Simulation summary

Crystal & System & Functional & Remark & Result \\
\hline
β-Si3N4(0001) with 6.0 OH and 6.0 NH per nm² & one impact of a neutral 50 eV Ar atom, incident along the normal, on a line that passes 1.51 Å from H 1.1 Å above the top and 0.44 Å from H 0.5 Å above the top, slab at 0 K & r2SCAN molecular dynamics & not checked against measurements; a longer run might end differently; one trajectory, not a mean & number of the slab's bonds left broken between the atoms that remain, after relaxing 2; number of new bonds in the slab between the atoms that remain, after relaxing 2 \\
single Pd-for-Mo substitution in the uppermost atomic plane of Mo(100) & - & r2SCAN+rVV10 on rescaled rev-vdW-DF2 geometries & the same calculation in rev-vdW-DF2 missed its lab check on pure metals & energy to replace one molybdenum atom with palladium using the elemental solids as reservoirs -1.16 eV; E_segr from a like site at 4.6 Å depth to this site (negative if exothermic) -2.06 eV \\
bare monoclinic HfO2(-111) substrate & ordered monolayer of the carboxylic acid C7H5F9O2 (R-COOH → RCOO* + H*, R = 1H,1H,2H,2H-perfluorohexyl, H* on a surface anion) & rev-vdW-DF2 & this kind of calculation missed its lab check & more stable of the coverages 2.29 and 3.44 by energy per molecule 2.29 molecules/nm² \\
hydroxyl-terminated α-Al2O3(0001), 15.3 bridging OH per nm² & reaction O-H* + O-SiH(NMe2)2* → (O)2SiH(NMe2)* + HNMe2 (later ligand exchange; following O-H* + SiH(NMe2)3 → O-SiH(NMe2)2* + HNMe2; the grafted Si is bonded to one O of the surface), 1.37 nm² cell & r2SCAN+rVV10 & not checked against measurements; other bonds change too & reaction energy ΔEr to the isolated products 0.65 eV \\